{"compound": "Mg₆Ir₂Ag", "space_group": "P-3m1", "system": "(11-20) surface, 4.5 Å thick film", "method": "DFT-PBEsol", "DOS within ~0.2 eV of E_F [states/eV per atom]": 0.368}
{"compound": "B19 WIr", "system": "(0 0 1) surface, 19.2 Å thick film", "method": "LDA (VWN)", "DOS within ~0.2 eV of E_F [states/eV per atom]": 0.737}
{"compound": "ThPt2", "space_group": "I4/mmm", "system": "(001) surface, 7.2 Å film", "method": "hybrid DFT (HSE06)", "DOS within ~0.2 eV of E_F [states/eV per atom]": 0.266}
{"compound": "TaMn₂Ge", "space_group": "Fm-3m", "system": "(1 1 0) surface, 10.4 Å thick film", "method": "rMS-RPBEl", "DOS within ~0.2 eV of E_F [states/eV per atom]": 0.627, "spin polarisation of the electronic states near the Fermi level [%]": -7.52, "largest on-site spin moment [μ_B]": 3.430}
{"compound": "CaAu₂AgAl₂", "space_group": "P-3m1", "system": "(11-20) surface, 4.4 Å thick film", "method": "rMS-RPBEl", "remark": "doubtful", "DOS within ~0.2 eV of E_F [states/eV per atom]": 0.643}
{"compound": "GdAl2Si2", "space_group": "P-3m1", "system": "(11-20) surface, 6.3 Å film", "method": "DFT-PBEsol", "DOS within ~0.2 eV of E_F [states/eV per atom]": 0.426, "spin polarisation of the electronic states near the Fermi level [%]": -18.14, "largest on-site spin moment [μ_B]": 6.986}
{"compound": "MgSc₂B₆", "space_group": "P6/mmm", "system": "(10-10) surface, 9.3 Å thick film", "method": "mBEEF", "DOS within ~0.2 eV of E_F [states/eV per atom]": 0.233}
{"compound": "Zr₂TaTe₆", "space_group": "C2/m", "system": "2D form, 1-layer slab", "method": "rev-vdW-DF2", "DOS within ~0.2 eV of E_F [states/eV per atom]": 0.507}